Calculated properties

| Compound | Space group | System | Functional | Remark | Result |
|---|---|---|---|---|---|
| gallium aluminum arsenide (Ga6AlAs7) | Imm2 | neutral gallium monovacancy (V(Ga)) (site 3 of 3), 28-atom cell, chemical potentials of the pure elements | GGA-PBEsol | - | formation energy 3.26 eV |
| InSbS4 | P2/m | sheet, 2 layers | HSE | - | computed band gap 1.20 eV |
| rubidium potassium niobium oxide (RbK2NbO4) | I-42m | (100) surface plane, 8.9 Å slab | HISS | doubtful: it includes the strain energy of another functional's geometry | surface energy 0.50 J/m2 |
| Ta2VRu5 | Pbam | neutral Ta-on-V antisite, 32-atom cell, from the pure elements | HSE | doubtful: it includes the strain energy of another functional's geometry | formation energy -0.20 eV |
| intermetallic Y3Ni2Zn | P4/mmm | neutral interstitial hydrogen (H(i)), cell size N_atoms = 24 | HSE | - | density of states within about 0.4 eV of the Fermi level 0.489 states/eV per atom |
| lanthanum tin oxide (La2SnO5) | Pbam | (100) surface plane, 9.8 Å slab | optB86b-vdW | - | ionization potential 5.98 eV |
| intermetallic La4PtPd3 | Pmm2 | - | r²SCAN | - | density of states within about 0.4 eV of the Fermi level 0.737 states/eV per atom |
| Bi3InSb2Te9 | - | sheet | SCAN+rVV10 | doubtful | ionization potential 5.28 eV |
| Ti3VSi8 | C2 | Al substituting for Si (site 5 of 6), 1 in 24 | r²SCAN+SOC | - | substitution energy -0.07 eV |
| 211 MAX phase V2AlC | - | palladium incorporated on the aluminum sublattice (Pd(Al)), sublattice concentration 1/8 | DFT-LDA | doubtful: it includes the strain energy of another functional's geometry | substitution energy 0.30 eV |
| In7P6As | Imm2 | Ge substituting for P (site 3 of 3), 1 in 12 | HSE | doubtful | computed widest gap near the Fermi level 0.582 eV |
| intermetallic Ta3Mo | Imma | (110) surface plane, 7.9 Å slab | r²SCAN | - | mean distance to the nearest neighbour 2.659 Å; distance between the film's outermost nuclei 6.448 Å; shortest distance between two atoms 2.545 Å |